Calculated properties

## HP-bismuth oxide (space group P31c, #159), Si-for-Bi substitution (3-fold site), on 1 of 16 sublattice sites
r2SCAN+D3(BJ) results
remark: doubtful: the moment doesn't fit the electron count, so bands are partly filled on this k-mesh
net spin magnetisation per cell: 0.669 μ_B
largest on-site spin moment: 0.031 μ_B

## tetragonal Sr₂SnSb₂ (strontium tin antimonide) (space group P4/mbm, #127), (100) face, 16.4 Å thin film
HSEsol+SOC results
calculated bandgap energy: 0.00 eV

## trigonal Hf₂TaSe₃Te₃ (space group P3m1, #156), neutral antisite Se on the Te sublattice (site 3 of 3), 36-atom host supercell
DFT-LDA results
electronic DOS in a window of about ±0.4 eV centered on the Fermi energy: 0.369 states/eV per atom

## orthorhombic ordered NbAs₀.₃₇₅P₀.₆₂₅ (space group Pmm2, #25)
r2SCAN meta-GGA results
electronic DOS in a window of about ±0.4 eV centered on the Fermi energy: 0.252 states/eV per atom

## orthorhombic intermetallic Ta₃Mo (space group Pmma, #51), neutral Ta vacancy defect (site 2 of 3), 32-atom host supercell
DFT (PBEsol) results
electronic DOS in a window of about ±0.4 eV centered on the Fermi energy: 0.949 states/eV per atom

## tetragonal ordered Mg₀.₅Zn₀.₅Sc (space group P4/mmm, #123)
HISS results
remark: doubtful
mean carrier speed at the Fermi energy: 3.518 10⁵ m/s

## orthorhombic TaNbCo₂P₂ (tantalum niobium cobalt phosphide) (space group Pmn2₁, #31)
r2SCAN meta-GGA results
mean bond length at the Nb site for 13-fold coordination: 2.740 Å

## ScNiAlN (space group P4/nmm)
DFT (PBEsol) results
cell volume per atom: 12.7 A^3/atom

## BaPt4Si4 (space group I4/m), (100) surface, 4.2 Å film
r2SCAN meta-GGA results
specific surface energy: 1.17 J m-2

## orthorhombic intermetallic Ba₆Au₂Al (space group Fmmm, #69), (100) face, 5.7 Å thin film
DFT (PBEsol) results
calculated bandgap energy: 0.00 eV

## rhombohedral MnZn₂WO₆ (manganese zinc tungsten oxide) (space group R3, #146), Cd-for-Mn substitution, on 1 of 4 sublattice sites
r2SCAN meta-GGA results
remark: not the ground state
lattice constant a: 5.247 Å
unit-cell edge length c: 14.04 Å
average distance from the dopant site to its 6 nearest neighbors: 2.265 Å
ΔV/V (per-atom volumes): 1.692 %

## tetragonal La₂Pd₄InSi₃ (lanthanum palladium indium silicide) (space group P4̄m2, #115), neutral La vacancy defect, 30-atom simulation cell, with respect to the elemental phases
r2SCAN+SOC results
remark: doubtful: it includes the strain energy of another functional's geometry
defect formation energy: 4.38 eV

## monoclinic Sr₂TaNb₄CO₈ (space group C2, #5), far configuration
r2SCAN+SOC results
electronic DOS in a window of about ±0.4 eV centered on the Fermi energy: 0.174 states/eV per atom

## tetragonal intermetallic Zr₄RhGa (space group I422, #97), (100) face, 6.6 Å thin film
DFT-LDA results
remark: doubtful: it includes the strain energy of another functional's geometry
specific surface energy: 2.15 J m-2

## Cu3Ga3Se2Te4 (space group Cc), neutral Te vacancy (site 4 of 4), 24-atom cell, from the pure elements
r2SCAN meta-GGA results
defect formation energy: 2.42 eV

## tetragonal Sc₂SnO₂ (scandium tin oxide) (space group I4/mmm, #139)
MACE-MPA-0 (machine-learned potential) results
bulk modulus B: 65 GPa

## trigonal Ga₄NP₂As (space group P3m1, #156), (112̄0) face, 7.4 Å thin film
DFT (PBEsol) results
EA: 4.12 eV

## SrIn2I4 (space group C2/m), (100) surface, 12.2 Å film
DFT (PBEsol) results
specific surface energy: 0.06 J m-2

## tetragonal intermetallic Y₅LuRu₄Ni₂ (space group I4/mmm, #139)
r2SCAN meta-GGA results
density ρ: 8.239 g cm⁻³
average nearest-neighbor distance ⟨dNN⟩: 2.904 Å
lattice constant a: 4.796 Å
unit-cell edge length c: 19.99 Å
mean bond length at the Y site for 8-fold coordination: 2.917 Å
mean bond length at the Lu site for 8-fold coordination: 2.938 Å

## monoclinic InGa₂Al₂P₅ (indium gallium aluminum phosphide) (space group Cm, #8), (010) face, 3.9 Å thin film
r2SCAN meta-GGA results
calculated bandgap energy: 2.36 eV

## MgIrZn (space group Imma)
WC results
electronic DOS in a window of about ±0.4 eV centered on the Fermi energy: 0.546 states/eV per atom

## intermetallic Pt₃Ag₂, (0001) thin film, thickness of about 12 Å, with substitution of the outermost Pt by Ni
HSE12s results
remark: doubtful: the run may have ended in a false, metastable or unconverged electronic or spin state
electronic DOS in a window of about ±0.2 eV centered on the Fermi energy: 0.286 states/eV per atom
degree of spin polarisation around EF: -2.19 %
largest on-site spin moment: 1.000 μ_B

## rhombohedral ordered CoGe₀.₆₂₅Si₀.₃₇₅ (space group R3, #146), neutral antisite Si on the Ge sublattice (site 3 of 3), 32-atom host supercell
r2SCAN meta-GGA results
mean radial shift ⟨Δr⟩ of the defect's first neighbours (negative if inward): -0.028 Å
maximum host-atom displacement: 0.042 Å

## dinickel silicide (Ni₂Si), (100) thin film, approximately 8 Å thick
DFT (PBEsol) results
lattice constant a: 3.392 Å
unit cell dimension b: 5.821 Å
average nearest-neighbor distance ⟨dNN⟩: 2.238 Å
geometric thickness (center to center of the outermost atoms): 6.911 Å